At the DFT-PBEsol level, Ca5Ga3 [Fmmm] (remark: doubtful: the average over energy may be far from the value at the Fermi level itself, and can even change the other way) shows an electronic density of states near the Fermi level (within about 0.4 eV) of 0.867 states/eV per atom.